DFT results

Compound, Space group, Functional, Atomic volume [Å3/atom]
Ni₂ReTi₃, P4/mmm, DFT-PBEsol, 13.7